At the r²SCAN+U level, Na6Cu3Ti2GeO12 (#2) shows an incompressibility of 107 GPa.
At the r2SCAN meta-GGA level, KCu2Se2 (#139) shows an incompressibility of 38 GPa.
According to r2SCAN meta-GGA, Mo2O3F (#4) has an incompressibility of 204 GPa.
At the r2SCAN meta-GGA level, Ni2Cu4Ga6Al3 (#123) shows an incompressibility of 113 GPa.
At the r²SCAN+rVV10 level, K4Sr12Sn7Bi12 (P-43n) shows an incompressibility of 23 GPa.
At the r²SCAN+rVV10 level, GeSbAsTe (#160) shows an incompressibility of 32 GPa.
According to r2SCAN meta-GGA, Pt2Ga2Al (#164) has an incompressibility of 162 GPa.
At the r2SCAN meta-GGA level, Ca4ZnGa3 (#25) shows an incompressibility of 36 GPa.
At the r²SCAN+rVV10 level, Nd2O2(SO4) (#15) shows an incompressibility of 127 GPa.
According to r²SCAN+rVV10, samarium oxide bromide (#129) has an incompressibility of 40 GPa.
At the r2SCAN meta-GGA level, Pt2ThS4 (#88) shows an incompressibility of 110 GPa.
According to r2SCAN meta-GGA, HfPo7O16 (#15) has an incompressibility of 48 GPa.